Calculated properties

Compound  Space group  Method  Result
tetragonal iron gallium telluride (FeGa2Te4)  P-42m, #111  GGA-PBE  volume per atom 31.2 Å³/atom
cubic calcium titanate  Pm-3m, #221  LDA  electron band mass 0.50 m_e